{"formula": "monoclinic hafnium oxide", "sg": "P2₁/c, No. 14", "case": "interstitial O (Oᵢ), spin-polarized, total moment 1 μB at charge state -1 and 0 μB at charge state -2", "xc": "HSE06 + one-dimensional multiphonon theory", "remark": "one charge is never the lowest (negative U); such values missed their lab check badly, and real capture can be far faster", "direct multiphonon electron capture cross-section at 300 K, charge state -1 [cm²]": 2.1e-21, "direct multiphonon electron capture cross-section at 150 K, charge state -1 [cm²]": 1.8e-23, "direct multiphonon electron capture cross-section at 450 K, charge state -1 [cm²]": 3.9e-20, "direct multiphonon electron capture coefficient at 300 K for the defect in charge state -1 [cm³/s]": 2e-14, "E_a of the electron capture cross section around 300 K, defect initially in charge state -1 [eV]": 0.19}
{"formula": "4H-silicon carbide", "sg": "P6₃mc, No. 186", "case": "Ir substitutional on Si (Ir_Si), Si(h) site, total magnetization 2 μ_B (q = -1) and 3 μ_B (q = -2)", "xc": "HISS + one-dimensional multiphonon theory with HSE06 coupling", "remark": "such values missed their lab check badly, and real capture can be far faster", "direct multiphonon electron capture cross-section at 300 K, charge state -1 [cm²]": 2.5e-17}